According to HSE06 ΔSCF on r2SCAN+rVV10 geometries, a C atom (bonded to 3 H and Si; one of 3 alike) of intact adsorbed SiMe3(NMe2) on F/Si(100)-(2×1) (1 ML, one F per dimer atom) (coverage 0.85 per nm²) (remark: not checked against measurements) has a core-level C 1s binding-energy shift (relative to C bonded to 3 H and Si in gaseous SiMe3(NMe2)) of 0.69 eV.
At the RPBE ΔSCF on r2SCAN+rVV10 geometries level, a C atom (in CH3O2S; bonded to 3 H and S) of reacted MeSO3H (split into CH3O2S (on Co) and OH (on Co)) on bare Co(0001) (coverage 1.19 per nm²) (remark: not checked against measurements; other products may be lower) shows a core-level C 1s binding-energy shift (relative to C bonded to 3 H and S in gaseous MeSO3H, after adding the adsorbate-free surface's work function) of -2.06 eV.
At the PBEsol ΔSCF on r2SCAN+rVV10 geometries level, a C atom (bonded to H and 2 C; one of 5 alike) of intact adsorbed aniline on pristine monoclinic HfO₂(1̄11) (coverage 0.76 per nm²) (remark: not checked against measurements) shows a core-level C 1s binding-energy shift (relative to C bonded to H and 2 C in gaseous aniline, 1.39 and 1.40 Å from its heavy neighbours) of 0.07 eV.
According to RPBE ΔSCF on r2SCAN+rVV10 geometries, a C atom (bonded to 3 H and C, and to W of the surface; one of 2 alike) of intact adsorbed acetylacetone (enol) on clean W(110) (coverage 0.88 per nm²) (remark: not checked against measurements) has a core-level C 1s binding-energy shift (relative to C bonded to 3 H and C in gaseous Hacac, 1.50 Å from its heavy neighbour, after adding the adsorbate-free surface's work function) of -1.14 eV.